Q: What does HSE06 hybrid DFT give for Mg5SSe4 in I-4, #82?
A: The calculated bandgap is 3.8 eV.

Q: What does HISS give for the (11-20) surface plane of NiMnF6 in R-3, #148 (4.9-Å-thick slab)?
A: The calculated bandgap is 3.2 eV.